At the r2SCAN linear response, Monte Carlo level, rhombohedral Sn2Co3S2 (space group R-3m, #166) (transition: Curie) shows a linear-response Curie temperature TC of 102 K. As measured, it has a Curie temperature of 175 K (shandite).